{"formula": "Sc4CP2", "sg": "#55", "xc": "vdW-DF3-opt2", "N(E) within ~0.4 eV of EF [states/eV per atom]": 0.649}
{"formula": "RuMgAs", "sg": "#62", "case": "neutral missing Ru atom, 24-atom cell", "xc": "DFT (PBEsol)", "N(E) within ~0.4 eV of EF [states/eV per atom]": 0.442}